Ba3In4Sn2 (C2/m) by r2SCAN meta-GGA => elastic stiffness C44 24.1 GPa, elastic stiffness C55 17.0 GPa, elastic stiffness C66 29.7 GPa, elastic stiffness C15 -9.5 GPa, elastic stiffness C25 -2.1 GPa, elastic stiffness C35 -10.9 GPa
Ba<sub>6</sub>SrIr intermetallic (C2/c) by r2SCAN meta-GGA => elastic stiffness C11 21.4 GPa, elastic stiffness C12 3.7 GPa, elastic stiffness C13 3.7 GPa, elastic stiffness C22 17.3 GPa, elastic stiffness C23 6.2 GPa, elastic stiffness C33 18.0 GPa
C8H7CuIN3 (P-1) by r²SCAN+rVV10 => elastic stiffness C44 6.9 GPa, elastic stiffness C55 6.2 GPa, elastic stiffness C66 11.0 GPa, elastic stiffness C14 -0.7 GPa, elastic stiffness C15 -1.4 GPa, elastic stiffness C16 -6.0 GPa
BaGeSi (Pmmm) by r2SCAN meta-GGA => elastic stiffness C44 19.1 GPa, elastic stiffness C55 12.2 GPa, elastic stiffness C66 36.5 GPa
ordered TiTa<sub>0.5</sub>Nb<sub>1.5</sub> (P-1) by r2SCAN meta-GGA => elastic stiffness C24 9.0 GPa, elastic stiffness C25 -10.0 GPa, elastic stiffness C26 3.3 GPa, elastic stiffness C34 -8.8 GPa, elastic stiffness C35 6.6 GPa, elastic stiffness C36 6.6 GPa
Rh<sub>3</sub>IrPt<sub>12</sub> intermetallic (P4/mmm) by r2SCAN meta-GGA => elastic stiffness C11 343 GPa, elastic stiffness C12 213 GPa, elastic stiffness C13 215 GPa, elastic stiffness C33 344 GPa, elastic stiffness C44 103 GPa, elastic stiffness C66 101 GPa
barium gold germanide Ba<sub>2</sub>Au<sub>3</sub>Ge (Pmm2) by r2SCAN meta-GGA => elastic stiffness C11 48.2 GPa, elastic stiffness C12 37.3 GPa, elastic stiffness C13 42.6 GPa, elastic stiffness C22 107 GPa, elastic stiffness C23 42.3 GPa, elastic stiffness C33 93.5 GPa
calcium rhodium palladium boride CaRh<sub>2</sub>PdB (P4/mmm) by r2SCAN meta-GGA => elastic stiffness C11 303 GPa, elastic stiffness C12 99.9 GPa, elastic stiffness C13 84.8 GPa, elastic stiffness C33 274 GPa, elastic stiffness C44 45.2 GPa, elastic stiffness C66 69.6 GPa
Fe<sub>2</sub>Se<sub>3</sub>O<sub>12</sub> (R-3) by r²SCAN+U => elastic stiffness C11 85.3 GPa, elastic stiffness C12 19.2 GPa, elastic stiffness C13 34.3 GPa, elastic stiffness C33 73.3 GPa, elastic stiffness C44 32.9 GPa, elastic stiffness C14 -4.9 GPa
nickel platinum silicide NiPtSi<sub>2</sub> (P4mm) by r2SCAN meta-GGA => elastic stiffness C11 214 GPa, elastic stiffness C12 159 GPa, elastic stiffness C13 140 GPa, elastic stiffness C33 414 GPa, elastic stiffness C44 106 GPa, elastic stiffness C66 111 GPa
ordered Ba<sub>0.5</sub>Sr<sub>0.5</sub>CuAs (P-3m1) by r2SCAN meta-GGA => elastic stiffness C11 133 GPa, elastic stiffness C12 31.6 GPa, elastic stiffness C13 33.2 GPa, elastic stiffness C33 92.6 GPa, elastic stiffness C44 37.4 GPa, elastic stiffness C14 3.9 GPa
MnPd<sub>5</sub>Pt<sub>6</sub> intermetallic (Immm) by r2SCAN meta-GGA => elastic stiffness C44 75.5 GPa, elastic stiffness C55 106 GPa, elastic stiffness C66 79.0 GPa
La<sub>2</sub>PdSn intermetallic (Amm2) by r2SCAN meta-GGA => elastic stiffness C11 85.0 GPa, elastic stiffness C12 51.8 GPa, elastic stiffness C13 43.8 GPa, elastic stiffness C22 90.0 GPa, elastic stiffness C23 46.9 GPa, elastic stiffness C33 78.9 GPa
Rh<sub>2</sub>CuGa intermetallic (P4/mmm) by r2SCAN meta-GGA => elastic stiffness C11 342 GPa, elastic stiffness C12 118 GPa, elastic stiffness C13 185 GPa, elastic stiffness C33 277 GPa, elastic stiffness C44 119 GPa, elastic stiffness C66 33.5 GPa
copper zirconium sulfide CuZr<sub>5</sub>S<sub>10</sub> (P1) by r2SCAN meta-GGA => elastic stiffness C45 -1.0 GPa, elastic stiffness C46 -2.1 GPa, elastic stiffness C56 18.5 GPa
Ca<sub>4</sub>Pd<sub>3</sub>Cu intermetallic (Pmm2) by r2SCAN meta-GGA => elastic stiffness C44 30.5 GPa, elastic stiffness C55 22.0 GPa, elastic stiffness C66 30.7 GPa